DFT results

otherwise H-passivated (110) surface of Ge, those unreacted Ge-H bonds that were held in place (9 per cell) around the step SiH3* → SiH* + H2(g) (at two bonded surface atoms (Ge-SiH3 and Ge-H)), computational cell 1.4 nm² in area by finite-field PBEsol (remark: not checked against measurements; each bond is taken as a local mode) → summed infrared intensity of their stretches (before the step, field normal to the surface) 114 km/mol
otherwise H-passivated (110) surface of Si, those unreacted Ge-H bonds that were held in place (1 per cell) around the step SiH2Cl* → SiH* + HCl(g) (at two bonded surface atoms (Ge-SiH2Cl and Ge-H)), computational cell 1.3 nm² in area by finite-field PBEsol (remark: not checked against measurements; each bond is taken as a local mode) → summed infrared intensity of their stretches (before the step, field normal to the surface) 9 km/mol
Si0.5Ge0.5(100)-(2×1), with one H on each dimer atom, those unreacted Si-H bonds that were held in place (3 per cell) around the step Si-H* + MoO2Cl2 → Si-MoO2Cl* + HCl, 1.2 nm² cell by finite-field PBEsol (remark: not checked against measurements; one random arrangement of the alloy; each bond is taken as a local mode) → summed infrared intensity of their stretches (before the step, field normal to the surface) 40 km/mol
amorphous SiO2 surface model (OH coverage = 4.1 nm⁻²), those unreacted O-H bonds that were held in place (1 per cell) around the step O-H* + SiMe3Cl → O-SiMe3* + HCl, computational cell 1.5 nm² in area by finite-field PBEsol (remark: not checked against measurements; one small patch, and a learned potential made the glass; each bond is taken as a local mode) → summed infrared intensity of their stretches (before the step, field normal to the surface) 22 km/mol